Simulation summary

compound  system  theory  remark  solution energy (taking up rock-salt MgO and giving off monoclinic HfO2) [eV per Mg]
vacuum-separated Hf$_{0.5}$Zr$_{0.5}$O$_2$ (001) slab containing 6 cation planes and constructed from the non-centrosymmetric orthorhombic structure (space group Pca2_1)  polarization parallel to c, Hf and Zr on alternate planes, 1×2 cell, 2 × (OH⁻ added at the polarization's positive face, H⁺ added at its negative face), 1 Mg substituting Hf and 1 O vacancy per 53 Å² cell, dopants in the outermost cation layer at the polarization's negative face  r²SCAN on r²SCAN+rVV10 geometries  not checked against measurements; includes a lasting rearrangement of the host  -0.183